m-hafnium(IV) oxide, lutetium incorporated on the hafnium sublattice (LuHf), charge 0, spin 1/2, about C1 symmetry, nucleus: Lu with 7 O at 2.14 to 2.33 Å, part of the defect, 2.25 Å from the atom with the most spin by PBEsol on HSE06 geometries (remark: a lower, rearranged state exists; the isotropic part lacks core polarization) → isotropic ¹⁷⁵Lu hyperfine coupling a -19.2 MHz, anisotropic ¹⁷⁵Lu hyperfine constant b (A∥ = a + 2b) 2.43 MHz